DFT-r2SCAN gives BaCaTi₂O₆ [Cm] (keeping the BaSrTi₂O₆ lattice) a mean distance to the nearest neighbour of 2.030 Å and a mean distance from the Ca site to its 12 nearest neighbours of 2.766 Å.

DFT (LDA) predicts that LaTi₂S₄I [P4/mmm] has a density of states within about 0.2 eV of the Fermi level of 0.576 states/eV per atom.

HSE03 predicts that a free-standing 2D crystal of HfZrS₂Se₂ has an ionization potential of 6.2 eV.

r2SCAN+SOC gives Hf₄Zr₄C₃N₅ [Cm] ([100]–[010] shear strain: +3.6%) a density of states within about 0.4 eV of the Fermi level of 0.248 states/eV per atom.

PW91 predicts that NiAl₂ [I4/mmm] (remark: without LO-TO splitting) has a highest zone-center phonon frequency of 450 cm⁻¹.

DFT (LDA) gives YGa₃ [Pm-3m] a formation energy of -0.6 eV per atom.

SCAN gives platinum monobismuthide [Pm-3m] a formation energy of 0.1 eV per atom.

DFT-PBE gives NaLiTaNbO₆ [C2] a shortest distance from Na to its first shell of neighbours of 2.324 Å and a longest distance from Na to its first shell of neighbours of 2.471 Å.